Computed values

[phonons alone in PBEsol, at 300 K] CuS [Amm2]: electron MFP at 300 K = 9.3 nm
[phonons alone in PBEsol, at 300 K] LaAgAl4Ge2 [R-3m, no. 166]: electron MFP at 300 K = 14.0 nm
[phonons alone in PBEsol, at 300 K] LaZnGe [P-6m2, no. 187]: electron MFP at 300 K = 2.6 nm
[phonons alone in PBEsol, at 300 K] Ca2N [P-3m1, no. 164]: electron MFP at 300 K = 33.4 nm
[phonons alone in PBEsol, at 300 K] Hf2C [R-3m, no. 166]: electron MFP at 300 K = 6.5 nm
[phonons alone in PBEsol, at 300 K] PdAu2Zn [P4/mmm, no. 123]: electron MFP at 300 K = 28.3 nm
[phonons alone in PBEsol, at 300 K] Zr6AgBi2 [P-62m]: electron MFP at 300 K = 3.0 nm
[phonons alone in PBEsol, at 300 K] TiZnAl2 [P4/mmm, no. 123]: electron MFP at 300 K = 21.7 nm
[phonons alone in PBEsol, at 300 K] HfNi2Si2 [I4/mmm]: electron MFP at 300 K = 8.8 nm
[phonons alone in r2SCAN, at 300 K] CaSiH [Cmcm]: electron MFP at 300 K = 7.1 nm
[phonons alone in r2SCAN, at 300 K] Li2PdAu [P4/mmm, no. 123]: electron MFP at 300 K = 27.9 nm
[phonons alone in PBEsol, at 300 K] HfCuSn [P63mc, no. 186]: electron MFP at 300 K = 7.4 nm